Computed values

| compound | space group | method | remark | result | experiment |
|---|---|---|---|---|---|
| YCuZnSi2 | I-4m2, No. 119 | DFT-r2SCAN | - | formation energy per atom -0.51 eV atom⁻¹ | - |
| Li4CuTeO6 | C2, No. 5 | DFT-r2SCAN | - | density-of-states mass of conduction electrons 16 m_0; effective density of states for electrons at T = 300 K 1.6e+21 cm^-3; energy of the next same-spin conduction band above the lowest conduction band 1.63 eV; effective mass (holes) 22 m_0; valence-band density-of-states effective mass 14 m_0; effective density of states in the valence band at 300 K 1.4e+21 cm^-3 | - |
| HfAuZn2 | P4/mmm | DFT-r2SCAN | - | magnitude of the Zn quadrupole coupling constant 12.1 MHz; max. NQR freq. (Zn) 3.62 MHz | - |
| PtC10N2H10Cl2 | P-1, No. 2 | r²SCAN+rVV10 shifted to the HSE06 gap | - | refractive index n (λ → ∞) 1.87; electronic dielectric constant 3.51; RI at 589 nm 1.93; optical anisotropy Δn in the long-wavelength limit 0.307; Δn(589 nm) 0.348; V_d 20 | - |
| Fe2Co2Al7 | C2/m, No. 12 | DFT-r2SCAN | - | bare plasma frequency ω_pl 3.42 eV; r.m.s. Fermi speed 5.53 ×10⁵ m/s; resistivity–mean free path product (ρλ) 27.9 ×10⁻¹⁶ Ω m²; ħω_p,min 3.25 eV; plasma frequency along the direction where it is highest 3.59 eV; figure of merit ρλ along the optimal transport axis 25.0 ×10⁻¹⁶ Ω m² | - |
| C4H8ErNO8 | P21, No. 4 | r²SCAN+rVV10 | - | modulus of rigidity (G) 19.2 GPa; modulus of elasticity in tension 49.6 GPa; lateral contraction ratio ν 0.29; volumetric mass density 2.96 g cm⁻³; bulk modulus −V(∂P/∂V) 35.7 GPa; universal elastic anisotropy (A_U) 1.0 | - |
| Co3Pt | Pmm2 | DFT-r2SCAN | - | average volume per atom 12.1 Å^3/atom | - |
| VMnRuAl | P4mm, No. 99 | DFT-r2SCAN | - | lightness (L*) 79; CIE 1976 a* coordinate 1; CIE 1976 b* coordinate 3; chroma (C*_ab) 3 | - |
| HgSbAs | R3m, No. 160 | r²SCAN+rVV10 | metallic, and in good metals electrons carry most of the heat | K/G 1.88; speed of longitudinal sound waves 2.08 km/s; transverse elastic wave velocity v_t 1.16 km/s; Debye velocity 1.29 km/s; Θ_D 126 K; lower limit of lattice thermal conductivity 0.26 W/(m·K) | - |
| Ba2PdIrO6 | I4/m, No. 87 | DFT-r2SCAN | - | valence-band separation E_v1 − E_v2 within the VBM spin channel 0.02 eV | - |
| Ca2Pt3O8 | C2/m, No. 12 | DFT-r2SCAN | - | main component V_zz of the EFG tensor at Ca -2.73 ×10²¹ V/m²; Ca quadrupolar asymmetry parameter η_Q 0.44; magnitude of the Ca quadrupole coupling constant 2.69 MHz; max. NQR freq. (Ca) 0.565 MHz | - |
| Pt2AuB2 | I4/mmm, No. 139 | DFT-r2SCAN | - | volume-normalised absorption cross-section of a small spherical particle in water over 400–700 nm 10 μm²/μm³; volume-normalised absorption cross-section of a small spherical particle in water over 700–1350 nm 8.2 μm²/μm³ | - |
| Y2MgRu | Pnma | DFT-r2SCAN | - | spectral reflectance R(λ) at 450 nm 59 %; spectral reflectance R(λ) at 550 nm 55 %; spectral reflectance R(λ) at 633 nm 56 %; spectral reflectance R(λ) at 650 nm 56 % | - |
| CoFeF4 | P21/c | DFT-HSE06 | - | computed E_g^dir 3.72 eV | - |
| InSe | Pmmn, No. 59 | DFT-HSE06 | - | computed band gap 0.00 eV | InSe (hexagonal): band gap 1.32 eV (30 K) |
| LaBiS | I4/mmm, No. 139 | r²SCAN+rVV10 | - | reflection dip wavelength λ_dip 480 nm; reflectance at the dip minimum 31 % | - |